r2SCAN predicts that vacancy-mediated migration of cadmium in moly disilicide [I4/mmm] (substituting for Si, as a complex with a vacant Si site) has a Bader charge of Cd (at the transition state) of 0.00 e, a magnetic moment of Cd (at the transition state) of 0 μB, a relaxation volume (at the transition state) of 8.1 Å³, a shortest Cd-Si distance (at the transition state) of 2.62 Å and a shortest Cd-Mo distance (at the transition state) of 2.70 Å.